{"formula": "Sb₄Se₅S", "sg": "Pmn2₁, no. 31", "xc": "PBE+D3(BJ)", "lattice constant a [Å]": 3.964, "lattice constant b [Å]": 11.68, "lattice constant c [Å]": 11.25, "density [g/cm³]": 5.827, "mean distance to the nearest neighbour [Å]": 2.656, "mean spacing of the layers [Å]": 5.840}
{"formula": "rocksalt NaF", "case": "Cd_Na center, 1-in-16 replacement", "xc": "vdW-DF2", "remark": "doubtful: it includes the strain energy of another functional's geometry", "substitution energy [eV]": 3.84}
{"formula": "andalusite (Al₂SiO₅)", "xc": "SCAN", "remark": "doubtful: it includes the strain energy of another functional's geometry", "energy of formation [eV per atom]": -3.30, "experimental value": "formation enthalpy = -2590.3 kJ/mol, or -3.3558 eV/atom (andalusite, 298 K)"}
{"formula": "Co₇Al₉", "sg": "Pm-3m, no. 221", "case": "Co_Al⁰ center (next to 8 Al and 6 Co), simulation box of 32 atoms", "xc": "optB86b-vdW", "density of states within about 0.4 eV of the Fermi level [states/eV per atom]": 0.514, "spin polarisation near the Fermi level [%]": 3.28, "net spin moment of the cell [μB]": 0.562, "largest spin moment on one atom [μB]": 0.061}
{"formula": "AlB₃N₄", "sg": "Pm, no. 6", "xc": "LDA", "calculated band gap [eV]": 2.56}
{"formula": "BaAu₂", "sg": "P6/mmm, no. 191", "case": "(11-20) face, t_film = 4.8 Å", "xc": "PBEsol", "mean distance to the nearest neighbour [Å]": 2.957, "distance between the film's outermost nuclei [Å]": 2.602, "shortest distance between two atoms [Å]": 2.806}
{"formula": "MgFeF4", "case": "(100) film, about 10 Å thick ({110} on the underlying tetragonal axes)", "xc": "PBEsol", "net moment [μB per atom]": 0.67}
{"formula": "ZrTiO4", "sg": "I-4m2", "case": "(100) surface, 7.8 Å film", "xc": "PBEsol", "electron affinity [eV]": 3.93}
{"formula": "MnP-type RhGe", "case": "Rh_Ge⁰ center, Ge-rich limit, 32-atom supercell", "xc": "r²SCAN", "defect formation energy [eV]": 3.88}
{"formula": "L10 PdAu", "sg": "P4/mmm, no. 123", "case": "Li_Pd center, 1-in-16 replacement", "xc": "PBEsol", "remark": "doubtful", "density of states within about 0.4 eV of the Fermi level [states/eV per atom]": 0.642}
{"formula": "WMoSe₄", "sg": "C2/m, no. 12", "case": "ultrathin sheet, thickness 1 layer", "xc": "PBE+D3(BJ)", "electron affinity [eV]": 3.66}
{"formula": "RuIrNiSi6", "sg": "Imm2", "xc": "PBEsol", "lattice constant a [Å]": 3.868, "lattice constant b [Å]": 5.684, "lattice constant c [Å]": 11.73, "density [g/cm³]": 6.701, "mean distance to the nearest neighbour [Å]": 2.364, "shortest distance between two atoms [Å]": 2.341}
{"formula": "VTaO₄", "sg": "I-4m2, no. 119", "case": "(100) face, t_film = 3.9 Å", "xc": "PBEsol", "mean distance to the nearest neighbour [Å]": 1.893, "distance between the film's outermost nuclei [Å]": 2.651, "shortest distance between two atoms [Å]": 1.818}
{"formula": "SnPtSe2S2", "case": "sheet", "xc": "PBEsol", "energy of mixing from SnPtSe4 and SnPtS4 as such sheets [meV/atom]": -9.327}
{"formula": "MgZn₃O₄", "sg": "Cm, no. 8", "xc": "PET-OMAD-S+D3(BJ) (machine-learned potential)", "volume [Å³ per atom]": 11.6}
{"formula": "In₃Sr", "sg": "P6₃/mmc, no. 194", "case": "(0001) face, t_film = 5.0 Å", "xc": "PBEsol", "work function [eV]": 3.48}